First-principles data

crystal  symmetry  case  functional  remark  result
monoclinic HfO2  P21/c  Rh on Hf's site, net spin 3 μB at charge +2 and 2 μB at charge +1  DD-r2SCAN  the same atoms are lower as another defect; the spin is unsure; a lower electronic state was found; the host also self-traps holes; from an extrapolated curve; such barriers missed their lab check, and real ones can be far lower  hole capture barrier Eb (classical, CCD, initial charge state q = +1) 0.02 eV; Marcus barrier for valence-band hole capture by the +1 charge state 0.03 eV
4H-SiC  P63mc  Ir on Si's site, on the hexagonal site of Si, net spin 2 μB at charge -1 and 3 μB at charge -2  DD-r2SCAN  such barriers missed their lab check, and real ones can be far lower  classical electron-capture energy barrier from the crossing of the configuration-coordinate curves, initial charge -1 0.07 eV; electron capture barrier from Marcus theory (initial charge state -1) 0.07 eV
hexagonal GaN  -  Ru interstitial, net magnetization 0 μB (q = +2), 1 μB (q = +1)  DD-r2SCAN  one charge is never the lowest (negative U); from an extrapolated curve; such barriers missed their lab check, and real ones can be far lower  classical electron-capture energy barrier from the crossing of the configuration-coordinate curves, initial charge +2 0.00 eV
alpha-quartz SiO2  -  H interstitial next to C replacing O, net magnetization 0 μB (q = +1), 1 μB (q = 0)  HISS  such barriers missed their lab check, and real ones can be far lower  hole capture barrier Eb (classical, CCD, initial charge state q = 0) 0.26 eV; Marcus barrier for valence-band hole capture by the 0 charge state 0.21 eV
β-Si3N4  -  N interstitial, overall spin moment 1 μB when the defect charge is 0, 0 μB when it is -1, metastable arrangement when it is 0  HISS  such barriers missed their lab check, and real ones can be far lower  classical electron-capture energy barrier from the crossing of the configuration-coordinate curves, initial charge 0 1.84 eV; electron capture barrier from Marcus theory (initial charge state 0) 0.93 eV; Marcus barrier for valence-band hole capture by the -1 charge state 0.08 eV
InGaZnO4  P2/m  N on O's site, with its cations ordered, on the O site with 2 Ga + 2 Zn neighbours at a mean 1.99 Å, net spin 1 μB at charge +2 and 2 μB at charge +1, in a metastable form at charge +1  DFT-r2SCAN  one charge is never the lowest (negative U); a lower electronic state was found; one charge would lose its carrier to a band; such barriers missed their lab check, and real ones can be far lower  hole capture barrier Eb (classical, CCD, initial charge state q = +1) 0.35 eV
diamond cubic Si  Fd-3m, cubic  substitutional C atom next to a substitutional As atom, net magnetization 1 μB (q = 0), 0 μB (q = -1)  DD-r2SCAN  the pair isn't bound at some charges; from an extrapolated curve; such barriers missed their lab check, and real ones can be far lower  hole capture barrier Eb (classical, CCD, initial charge state q = -1) 1.82 eV
monoclinic ZrO2  P21/c, monoclinic  Li replacing Zr, net magnetization 1 μB (q = 0), 0 μB (q = -1)  DFT-HSE06  such barriers missed their lab check, and real ones can be far lower  classical electron-capture energy barrier from the crossing of the configuration-coordinate curves, initial charge 0 0.88 eV; electron capture barrier from Marcus theory (initial charge state 0) 0.78 eV